At the r2SCAN level, Li2BaSiSe4 in I-42m shows a volume per atom of 25 A^3/atom.

According to r2SCAN, WB4 in P63/mmc has a formation energy per atom of -0.2 eV atom⁻¹.

At the r2SCAN level, BaMo2As2 in Cmcm shows a volume per atom of 21 A^3/atom.

According to r²SCAN+rVV10, the (311) surface of RuH in Fm-3m has an electron work function of 5.6 eV.

According to r2SCAN, AlSbO4 in I41md has a crystal density of 5.76 g cm⁻³, a formation energy with respect to competing phases of -110 meV per atom and an energy of cohesion of 5.23 eV atom⁻¹.

According to r2SCAN, half-Heusler TiNiSn in F-43m has a crystal density of 7.27 g cm⁻³, a formation energy with respect to competing phases of -144 meV per atom and an energy of cohesion of 4.78 eV atom⁻¹. Experiment gives it a density of 7.14 g/cm³ (AgAsMg type, powder, X-ray density).

At the r2SCAN level, In4TiGe3O14 in P21 shows a formation energy with respect to competing phases of 25 meV per atom.

According to PBE, the (211) surface of LuGa3 in Pm-3m has a surface formation energy of 0.9 J/m².

At the DFT code (r²SCAN) level, a crystal of GaAs with zinc doping of 10^19.6 per cm³, thermally annealed at 475 °C following 1000 °C growth at anion share 0.7 under hydrogen at 10^−1 bar shows a log10 of the hole concentration in cm⁻³ of 19.60, a log10 of the solid solubility limit in atoms/cm³ of 20.83 and a dopant supersaturation of -0.762 eV.

According to r2SCAN, FeCo2Ni in Fm-3m has a theoretical band gap E_g of 0.0 eV.

According to r2SCAN, MoNi6Si in Cmmm has a net magnetization of 0.0 μB/atom.

At the r²SCAN+rVV10 level, CsSn2O2F5 in Cmmm shows a crystal density of 4.50 g cm⁻³, a formation energy with respect to competing phases of 82 meV per atom and an energy of cohesion of 4.34 eV atom⁻¹.

At the r2SCAN level, the (100) surface of Si7P6S2 in P2/m shows a semi-local DFT ionization potential (IP) of 5.82 eV and a semi-local DFT electron affinity (EA) of 4.64 eV.

At the an optimally tuned hybrid (PBE-based, with a spin-orbit correction) level, RbLuS2 in R-3m shows a theoretical E_g^dir − E_g (optimally tuned hybrid) of 0.91 eV.

According to r²SCAN+rVV10, the (101) surface of Zr2HgH2 in I4/mmm has an electron work function of 4.0 eV.

According to r²SCAN+rVV10, TlAl4As3S2 in P-4m2 has a volume per atom of 23 A^3/atom.

According to r2SCAN, EuRu2As2 in I4/mmm has a volume per atom of 19 A^3/atom.

At the r²SCAN+rVV10 level, ZnBeTe2 in Pmn21 shows a formation energy per atom of -0.5 eV atom⁻¹.

According to r²SCAN+rVV10, La4C2Cl5 in Immm has a crystal density of 4.66 g cm⁻³, a formation energy with respect to competing phases of -34 meV per atom, an energy of cohesion of 5.57 eV atom⁻¹ and an electronic DOS g(E_F) of 0.19 per eV per atom.

According to our DFT code (PBE), TiC on nitride planes Al·Al·Al·Al·Al·Al·Al·Al·Al·Al·Al·Al·Al on GaN at −2% strain, Al in channel plane 6 (remark: planes in order from the GaN) has a mean barrier height ⟨Φ_B⟩ of 2.20 eV, a minimum buckling height of the nitride planes of 0.61 Å, a depth of the two-dimensional electron gas of 18.4 Å and an intersubband spacing of 0.237 eV.

According to r²SCAN+rVV10, CuTi2TaS6 in R-3 has a net magnetization of 0.0 μB/atom.

At the r2SCAN level, HfV2Ru5Ge2 in R-3m shows a volume per atom of 14 A^3/atom.

At the r2SCAN level, CaHo2Ni2 in C2/m shows a volume per atom of 23 A^3/atom.

According to VASP (PBEsol with hybrid band edges), silicon alloyed with 5% germanium and grown at 900 °C with 10^19.23 boron atoms per cubic centimeter (remark: an upper limit) has a log₁₀ of the concentration of compensating charges in cm⁻³ of 12.